DFT results

At the r²SCAN level, Ta2W5Mo5 (space group C2/m) shows a real relative permittivity (n² − k²) at 633 nm of -0.26 and an imaginary part of the dielectric function at 633 nm of 27. At the r²SCAN level, orthorhombic BaAgIn₂Ge (space group Imm2) shows a real relative permittivity (n² − k²) at 633 nm of 4.7 and an imaginary part of the dielectric function at 633 nm of 23. At the r²SCAN level, monoclinic AgSeS (space group P2/m) shows a real relative permittivity (n² − k²) at 633 nm of -0.38 and an imaginary part of the dielectric function at 633 nm of 3.8. According to r²SCAN, cubic Pt₇In (space group Fm3̄m) has a real relative permittivity (n² − k²) at 633 nm of -15 and an imaginary part of the dielectric function at 633 nm of 16. According to r²SCAN, tetragonal LaRhPdAs₂ (space group P4/nmm) has a real relative permittivity (n² − k²) at 633 nm of -0.42 and an imaginary part of the dielectric function at 633 nm of 9.9. According to r²SCAN+rVV10, rhombohedral La₂SeCl₂ (space group R3̄m) has a real relative permittivity (n² − k²) at 633 nm of 1.2 and an imaginary part of the dielectric function at 633 nm of 7.6. According to r²SCAN, orthorhombic NdRhGe₂ (space group Cmcm) has a real relative permittivity (n² − k²) at 633 nm of -1.3 and an imaginary part of the dielectric function at 633 nm of 15. According to r²SCAN, Pd6Ag5Sb (space group Immm) has a real relative permittivity (n² − k²) at 633 nm of -8.8 and an imaginary part of the dielectric function at 633 nm of 16. According to r²SCAN, orthorhombic Sr₅Ca₂Sn₃N₂ (space group Cmmm) has a real relative permittivity (n² − k²) at 633 nm of 9.9 and an imaginary part of the dielectric function at 633 nm of 10. According to r²SCAN+rVV10, Ti3Se2 (space group I4/mmm) has a real relative permittivity (n² − k²) at 633 nm of 7.7 and an imaginary part of the dielectric function at 633 nm of 13. At the r²SCAN level, rhombohedral BaPt₃In₄ (space group R3̄m) shows a real relative permittivity (n² − k²) at 633 nm of -13 and an imaginary part of the dielectric function at 633 nm of 19. At the r²SCAN level, tetragonal Sr₃YAg₄ (space group P4/mmm) shows a real relative permittivity (n² − k²) at 633 nm of -0.12 and an imaginary part of the dielectric function at 633 nm of 6.1. According to r²SCAN, orthorhombic ordered TiGe₁.₅Si₀.₅ (space group Pmma) has a real relative permittivity (n² − k²) at 633 nm of 13 and an imaginary part of the dielectric function at 633 nm of 26. According to r²SCAN, tetragonal BaMgInGe₂ (space group I4̄m2) has a real relative permittivity (n² − k²) at 633 nm of 10 and an imaginary part of the dielectric function at 633 nm of 19. According to r²SCAN, tetragonal FeNi₂Au (space group I4/mmm) has a real relative permittivity (n² − k²) at 633 nm of -13 and an imaginary part of the dielectric function at 633 nm of 27. At the r²SCAN level, Bi2O2(BO3) (space group Cmc21) shows a real relative permittivity (n² − k²) at 633 nm of 2.6 and an imaginary part of the dielectric function at 633 nm of 1.6.